{"compound": "wurtzite GaN", "space_group": "P63mc", "system": "Fe on Ga's site next to Ge on Ga's site, charge +1, spin 5/2, about Cs symmetry, nucleus: Ga with 4 N at 1.95 Å, 3.19 Å from the atom with the most spin", "method": "HSE06", "remark": "the isotropic part lacks core polarization", "A_iso(⁶⁹Ga) [MHz]": 5.27, "axial hyperfine coupling constant b of ⁶⁹Ga (with A∥ = a + 2b) [MHz]": 1.14}
{"compound": "beta-Ga2O3", "space_group": "C2/m", "system": "Li on Ga's site next to Ti on Ga's site, charge +2, spin 3/2, on the Ga site with 4 O at a mean 1.84 Å and the Ga site with 6 O at a mean 2.00 Å, about Cs symmetry, nucleus: Ga with 6 O at 1.93 to 2.06 Å, 4.4 Å from the atom with the most spin, mean of 2 alike", "method": "DD-PBE0 on HSE06 geometries", "remark": "the ground state is unsure; the isotropic part lacks core polarization", "A_iso(⁶⁹Ga) [MHz]": -18.6, "axial hyperfine coupling constant b of ⁶⁹Ga (with A∥ = a + 2b) [MHz]": -0.20}